Calculated properties

formula, symmetry, system, theory, longitudinal sound speed in the polycrystalline material [km/s], isotropic aggregate V_S [km/s], θ_D from the mean sound velocity [K], experiment
LuTl3, "Pm-3m, No. 221", -, PBEsol, 2.456, 1.133, 129.9, -
ordered Na0.5Li1.5Te, "Pn-3m, No. 224", -, PBEsol, 3.619, 2.033, 229.9, -
Li2CN2, "I4/mmm, No. 139", +3% biaxial strain in the (001) plane, PBEsol, 6.608, 3.162, 461.1, -
zinc-blende GaSb, -, at 2 GPa, PET-OMAD-S (machine-learned potential), 3.991, 2.126, 234.4, "GaSb (F-43m) at ambient pressure: longitudinal speed of sound = 4.3 km/s, transverse speed of sound = 2.52 km/s; GaSb (sphalerite, F-43m) at ambient pressure: Debye temperature = 267 K (298 K)"